{"formula": "the reaction Co(tmeda)Cl2* → Co(CH3N(CH2)CH2CH2N(CH3)CH3)Cl2* + H* on Co/Si-terminated CoSi(100) precovered with 14.1 Si per nm²", "case": "1.56 nm² cell, tmeda: tetramethylethylenediamine", "xc": "harmonic transition-state theory on optB88-vdW//rev-vdW-DF2", "remark": "the same calculation in rev-vdW-DF2 missed its lab check on clean surfaces' barriers; the surface itself rearranges; may be too fast, as any rise to the separated fragments isn't counted", "log10 of the reactive sticking coefficient at 300 °C": -0.2}
{"formula": "hydrolytic Ge–O scission in aqueous acid (H3O⁺) of the Ge(OH)3-OSiH3 cluster representing the oxide of SiGe", "case": "6 further explicit waters, etchant at 1 mol/L, associative path", "xc": "ωB97M-V/SMD//B3LYP-D4", "remark": "this method missed its lab check; probably too high, as the hydronium must stay beside the bond", "gas-phase electronic component of the free-energy barrier at 25 °C [kJ mol⁻¹]": -57.3, "solvation part of ΔG_act (continuum model, T = 25 °C) [kJ mol⁻¹]": 39.5, "zero-point energy contribution to the Gibbs free energy of activation at 25 °C [kJ mol⁻¹]": 3.4, "ΔH_therm contribution to ΔG‡(25 °C) [kJ mol⁻¹]": -3.8, "−TΔS‡ at 25 °C [kJ mol⁻¹]": 65.3}
{"formula": "bare ZrN(100)", "case": "ordered monolayer of the amine C18H39N (R-NH2 → RNH2*, R = octadecyl), 4.77 molecules per nm², 1 per cell", "xc": "rev-vdW-DF2", "remark": "this kind of calculation missed its lab check", "height of the monolayer's topmost atom above that of the uncoated surface, excluding hydrogen atoms [Å]": 22.6}
{"formula": "amorphous ZrSiO4", "case": "one H2 molecule, at one cell's lowest site, centred 2.52 Å from the nearest atom of the undisturbed glass, closest contact H to O 2.34 Å, at rest", "xc": "r²SCAN+rVV10", "remark": "a learned potential made the glass", "highest harmonic vibrational wavenumber of the guest in the rigid glass [cm⁻¹]": 4260, "2nd highest harmonic frequency from the guest-only partial Hessian [cm⁻¹]": 750, "3rd highest harmonic frequency from the guest-only partial Hessian [cm⁻¹]": 520, "ω_harm of the guest (4th highest mode, fixed host) [cm⁻¹]": 430, "ω_harm of the guest (5th highest mode, fixed host) [cm⁻¹]": 300, "ω_harm of the guest (6th highest mode, fixed host) [cm⁻¹]": 200}
{"formula": "polar orthorhombic (Pca21) Hf0.5Zr0.5O2 with Pr on 6.25% of the cation sites and compensating vacancies on 1.56% of the O sites", "case": "stress-free, one quasi-random Hf15Zr15Pr2O63 cell, uniform polarization reversal with the polar and spacer layers swapping roles", "xc": "r²SCAN+rVV10", "remark": "not checked against measurements", "ΔE(reversed − initial), same dopant site occupancy [meV per formula unit]": 25.7, "Ps along c (ΔP/2) [μC/cm2]": 47.4}
{"formula": "CdS:Cl (wurtzite, P6₃mc) with Cl replacing 2.78% of the S atoms (5.5×10²⁰ cm⁻³)", "case": "periodic array of neutral dopants, at the undoped r2SCAN+rVV10 lattice, no spin-orbit coupling", "xc": "TASK on r²SCAN geometries", "remark": "not checked against measurements", "EF relative to the CB edge [eV]": 0.811}
{"formula": "non-crystalline GeSe", "case": "reaction Ge-Se + HF → Ge-F + H-Se of one molecule with one Ge-Se bond, at one 2.4 Å bond picked as typical, with the attacked Ge bonded to 2 Se and 2 Ge, and the leaving Se to 2 Ge at an angle of 96° to the bond, with the molecule beside it, before it reacts", "xc": "r²SCAN+rVV10", "remark": "a learned potential made the glass", "d(Ge–Se) between the attacked and leaving atoms [Å]": 2.39, "distance from the molecule-derived F to the attacked Ge site [Å]": 4.77, "separation of the migrating hydrogen from the molecule-derived fluorine [Å]": 0.97, "r(leaving Se···transferred H) [Å]": 3.29}
{"formula": "excess Ru atom in non-crystalline Sc2O3", "case": "charge 0, mean over cells", "xc": "DD-PBE0 on r²SCAN geometries", "remark": "not checked against measurements; a learned potential made the glass", "barrier for 10 Å migration out of its deepest site [eV]": 2.35}
{"formula": "a-SiO2 surface at a coverage of 4.1 OH/nm²", "case": "band of the O-H stretch of weakly hydrogen-bonded OH bonded to Hf and Si (one mode per cell) at the reacting site before the step O-H* + (O)2HfCl2* → (O)3HfCl* + HCl (earlier: HfCl4 binds at O-H and loses Cl as HCl, then the grafted group loses Cl as HCl to another O-H), 1.5 nm² cell", "xc": "rev-vdW-DF2", "remark": "one small patch, and a learned potential made the glass", "average interatomic distance in the bonds that stretch [Å]": 0.983}
{"formula": "monoclinic O2Zr", "sg": "P21/c", "case": "nitrogen at an interstitial site (N(i)), net spin 0 μB at charge +3 and 1 μB at charge +2", "xc": "HISS", "remark": "the host also self-traps holes; such barriers missed their lab check, and real ones can be far lower", "classical hole trapping barrier from configuration-coordinate potential energy curves, defect charge +2 before capture [eV]": 0.00, "Eb (Marcus), hole capture, q = +2 [eV]": 0.00}
{"formula": "reaction SiH2I2* → SiHI2* + H* on Si-terminated IrSi(011) (axes b < a < c) precovered with 2.5 CH2CHCH2 per nm²", "case": "1.57 nm² cell", "xc": "RPBE//rev-vdW-DF2", "remark": "not checked against measurements; it may split as it lands; the layer rearranges into a higher form than its reference, and a lower one may exist", "ΔEr (each adsorbed species calculated separately) [eV]": -1.14}
{"formula": "clean AlN(10-10)", "case": "N atom (bonded to 2 C and Hf, and to Al of the surface; one of 3 alike) of intact adsorbed Hf(NMe2)4, coverage 0.59 per nm²", "xc": "r²SCAN ΔSCF on r²SCAN+rVV10 geometries", "remark": "its lab check passed, but had no case like this; partly dissociated, with a bond stretched by over 18%", "N 1s core-level binding energy (CLBE, from the surface's pre-adsorption vacuum level, aligned to one measured peak) [eV]": 403.56, "ΔEB(N 1s) relative to the substrate line [eV]": 2.45, "initial-state term of ΔEB(N 1s) relative to the substrate line [eV]": 1.94, "N 1s final-state shift vs. the substrate line [eV]": 0.51}
{"formula": "otherwise H-covered InN(0001)", "case": "reaction OH* + H* → H2O(g) (recombinative desorption) at two neighbouring top atoms (In-OH and In-H), H on three top atoms in four, 1.30 nm² cell", "xc": "r²SCAN+rVV10", "remark": "this method missed its lab check on barriers; a structure isn't fully relaxed; its electronic state is in doubt; the surface rearranged as it relaxed", "ΔE‡_rev (adsorbed products) [eV]": 0.83}
{"formula": "amorphous In-Ga-Zn oxide (In:Ga:Zn = 2:3:1)", "case": "In atom (bonded to 6 O; 3.33 Å from the defect) at an O vacancy holding one H (charge +1; as H on metal; the missing O was bonded to 1 In, 1 Ga and 2 Zn; nearest metals Zn at 1.9 Å, Zn at 2.0 Å, Ga at 2.1 Å, In at 2.4 Å and In at 3.3 Å)", "xc": "r2SCAN", "remark": "not checked against measurements; a learned potential made the glass; without the cell's charged background, about 0.2 eV higher per unit of positive charge; with the core hole its sign may differ", "initial-state indium 1s core-electron binding energy minus its mean value in the film without defects [eV]": -0.25, "initial-state contribution to the In 1s binding energy shift, referenced to the same atom with no defect present [eV]": -0.36}
{"formula": "conversion of adsorbed CHC and adsorbed oxygen into adsorbed C2 and adsorbed OH on Ir(100)", "xc": "optB88-vdW//rev-vdW-DF2", "remark": "not checked against measurements", "ΔEr (each adsorbed species calculated separately) [eV]": 0.69}
{"formula": "twofold-coordinated N with a dangling bond (bonded to two Si) near the Si2N2O/Si(001) interface", "case": "0.9 Å into the amorphous Si2N2O from interface 1, total charge +1, reaction: N-H → bare N + H in a nearby bond", "xc": "HISS + transition-state theory with a kT/h prefactor", "remark": "one path at one site in one model; the atom ends bonded to another, not bare; an end point may not be fully relaxed; not checked against measurements", "log10 kr (s⁻¹, ZPE-corrected, T = 125 °C)": 4.5, "log10 kr (s⁻¹, ZPE-corrected, T = 400 °C)": 8.2}
{"formula": "Mg-doped Σ3 (112)[1-10] symmetric tilt grain boundary of fcc Rh", "case": "substituting for Rh, 1.41 solute atoms per nm²", "xc": "PBEsol + Landauer transport", "remark": "the same calculation in r2SCAN missed its lab check on pure metals' clean boundaries; may not be converged", "excess specific resistance relative to the clean boundary [fΩ m²]": 0.035, "resistance-area product [fΩ m²]": 0.420, "1 − T̄ (T̄ = mean electron transmission probability) [%]": 49.1, "ballistic Landauer conductance per unit area [×10¹⁵ S/m²]": 1.168}
{"formula": "beta-N4Si3", "case": "osmium atom occupying a silicon lattice site (Os(Si)), charge +2, spin 1, about Cs symmetry", "xc": "DD-PBE0 on HSE06 geometries", "remark": "the ground state is unsure", "total net spin on nitrogen atoms [electrons]": 0.87, "total net spin on osmium atoms [electrons]": 1.05, "total net spin on silicon atoms [electrons]": 0.09}
{"formula": "zinc-blende CSi", "case": "vanadium atom occupying a silicon lattice site, 3C polytype, charge 0, spin 1/2, about D2d symmetry, nucleus: Si with 4 C at 1.87 to 1.89 Å, 3.1 Å from the atom with the most spin, mean of 8 alike", "xc": "HSE06", "remark": "the isotropic part lacks core polarization", "smallest-magnitude principal value of the ²⁹Si hyperfine tensor [MHz]": -22.5, "intermediate-magnitude principal value of the ²⁹Si hyperfine tensor [MHz]": -22.9, "largest-magnitude principal value of the ²⁹Si hyperfine tensor [MHz]": -27.3}
{"formula": "surface reaction CHCHCCHC_ads → CHCHCCH_ads + C_ads at the Al-terminated (100) surface of NiAl", "xc": "harmonic transition-state theory on optB88-vdW//rev-vdW-DF2", "remark": "the same calculation in rev-vdW-DF2 missed its lab check on barriers", "log10 of the rate constant of the forward reaction in s⁻¹ at 200 °C": 0.6, "log10 of the rate constant of the forward reaction in s⁻¹ at 300 °C": 2.7, "log10 of the rate constant of the forward reaction in s⁻¹ at 400 °C": 4.2, "log10 of the reverse reaction rate per site in s⁻¹ at unit coverages and 300 °C": -2.1}
{"formula": "zinc-blende Si0.5Ge0.5", "sg": "F-43m", "case": "palladium atom occupying a silicon lattice site (Pd(Si)), an ordered alloy, charge +1, spin 1/2, about C3v symmetry, nucleus: Pd with 4 Ge at 2.43 to 2.45 Å, part of the defect, 2.43 Å from the atom with the most spin", "xc": "HSE06", "remark": "transition-metal guests' couplings missed their lab check; sensitive to the k-mesh; rough, as it's sensitive to the k-mesh; the orbital term is left out, and may be large", "smallest-magnitude principal value of the ¹⁰⁵Pd hyperfine tensor [MHz]": 25.2, "¹⁰⁵Pd principal hyperfine constant A2 (middle in magnitude) [MHz]": 25.2, "largest-magnitude eigenvalue of the ¹⁰⁵Pd hyperfine tensor A [MHz]": -41.1, "core-polarisation contribution to A_iso(Pd-105) [MHz]": 3.13}
{"formula": "TiB2(0001)/w-Zn0.67Mg0.33O(0001)/TiB2(0001) junction in short circuit with B termination of both electrodes", "case": "8 cation planes thick, ordered alloy with zigzag chains of the rarer cation, AlB2-type TiB2 strained to fit the film, abrupt single-domain model", "xc": "PBEsol on r²SCAN+rVV10 geometries", "remark": "not checked against measurements; the electrode is strained by up to 7.3%; an electrode reconstructed; carriers spilled into the film in r2SCAN+rVV10, so barriers and fields reflect a pinned band edge, not the interface", "electric field in the film perpendicular to the interfaces (positive in the polarisation direction) [MV/cm]": 11.3}
{"formula": "SiO2/4H-SiC structure with polar interfaces", "case": "O atom (bonded to 2 Si at 1.60 to 1.70 Å with an angle of 155°; 3.1 Å from the defect's centre; 1.0 Å into the amorphous SiO2 from the interface at the Si face (0001) of 4H-SiC) at an O vacancy with added F (charge -1; 0.8 Å into the amorphous SiO2 from the interface at the Si face (0001) of 4H-SiC) in a stack", "xc": "HSE06", "remark": "one small model of the interface; the passivant doesn't stay bonded at the defect", "ground-state IAO charge of O [e]": -0.92}
{"formula": "the reaction NH* → H* + N* on Ru(10-15) precovered with 8.9 NH per nm²", "case": "1.35 nm² cell", "xc": "harmonic transition-state theory on rev-vdW-DF2", "remark": "this method missed its lab check on clean surfaces' barriers; the layer rearranges into a higher form than its reference, and a lower one may exist", "log10 of the rate constant of the forward reaction in s⁻¹ at 200 °C": 5.2, "log10 of the rate constant of the forward reaction in s⁻¹ at 300 °C": 6.6, "log10 of the rate constant of the forward reaction in s⁻¹ at 400 °C": 7.6, "log10 of the reverse reaction rate per site in s⁻¹ at unit coverages and 300 °C": 5.6}
{"formula": "amorphous multicomponent oxide with In, Ga and Zn cations in a mole ratio of 2:1:3", "case": "Zn atom (bonded to 4 O; 3.08 Å from the defect) at interstitial H (charge -1; as a hydroxyl; nearest metals Ga at 2.3 Å, Zn at 2.6 Å, Ga at 2.6 Å, In at 2.8 Å and In at 2.8 Å)", "xc": "r2SCAN", "remark": "not checked against measurements; a learned potential made the glass; metals trap two of the electrons, and in HSE06 such forms are almost never as stable as charge +1; includes a lasting rearrangement of the glass; without the cell's charged background, about 0.2 eV higher per unit of positive charge; with the core hole its sign may differ", "initial-state zinc 1s core-electron binding energy minus its mean value in the film without defects [eV]": -0.22, "initial-state contribution to the Zn 1s binding energy shift, referenced to the same atom with no defect present [eV]": -0.21}
{"formula": "wurtzite-phase Al0.67Sc0.33N(0001) layer between two molybdenum (110) contacts held at the same potential", "case": "8 cation planes thick, ordered alloy with zigzag chains of the rarer cation, bcc Mo strained to fit the film, abrupt single-domain model, with 1/3 N added for each outermost cation at its top interface, polarized away from the top interface", "xc": "PBEsol on r²SCAN+rVV10 geometries", "remark": "not checked against measurements; an electrode reconstructed", "electric field in the film perpendicular to the interfaces (positive in the polarisation direction) [MV/cm]": 1.3}
{"formula": "N on O's site near the interface of SiO2 on the polar faces of GaN", "case": "2.6 Å into the amorphous SiO2 from interface 2, the N face, (000-1), of GaN against SiO2, at a site bonded to 2 Si", "xc": "HISS", "remark": "one site in one model; includes a wider rearrangement of the stack; not converged with the cell's size; the same calculation in HSE06 missed its lab check", "+3/+2 CTL relative to the GaN VBM [eV]": 0.51, "+2/+1 CTL relative to the GaN VBM [eV]": 1.07}
{"formula": "monoclinic HfO2", "sg": "P21/c", "case": "Ca on Hf's site next to interstitial H, charge 0, spin 1/2, about C1 symmetry, nucleus: Hf with 7 O at 2.04 to 2.24 Å, 3.45 Å from the atom with the most spin, mean of 2 alike", "xc": "PBEsol on HSE06 geometries", "remark": "this charge is never the stable one", "spin density integrated over the atom's Voronoi cell [electrons]": -0.003}
{"formula": "GaN", "case": "manganese-phosphorus pair (Mn(Ga)–P(N)), charge 0, spin 2, about C3v symmetry, nucleus: N with 4 Ga at 1.98 to 2.01 Å, 2.65 Å from the atom with the most spin", "xc": "HSE06", "l = 1 component of the spin population in the atom's PAW sphere [electrons]": 0.005}
{"formula": "N_O point defect close to the interface of amorphous Al2O3 on amorphous In3GaZn2O8", "case": "0.1 Å into the amorphous In3GaZn2O8 from interface 1, at a site bonded to 1 Al + 1 Ga + 1 In, Fermi level at the VBM of amorphous In3GaZn2O8, against N2 molecules and O2 molecules", "xc": "r2SCAN", "remark": "one site in one model; not checked against measurements", "formation energy for a defect charge of 0 [eV]": 4.77, "formation energy for a defect charge of -1 [eV]": 5.58}
{"formula": "pre-reaction complex of the gas-phase oxidative addition RuCl2(CO)2 + SiH2Cl2 → Ru(SiH2Cl)Cl3(CO)2", "case": "singlet", "xc": "PBE0-D3(BJ)//ωB97X-D3(BJ)", "remark": "not checked against measurements", "ΔH_298 with respect to the isolated reactants [kJ mol⁻¹]": -57.9}
{"formula": "non-crystalline Nb2O5", "case": "one Kr atom, at one cell's lowest site, centred 2.6 Å from the nearest atom of the undisturbed glass, closest contact Kr to O 2.81 Å", "xc": "r²SCAN+rVV10", "remark": "not checked against measurements; a learned potential made the glass", "solution energy E_sol (gas-phase reference, negative = bound) [eV]": 0.50, "ΔZPE of dissolution [eV]": 0.02}